According to r2SCAN, Ca5Zn3Ge4O16 [P-1, No. 2] has a volume of 13.3 Å³/atom.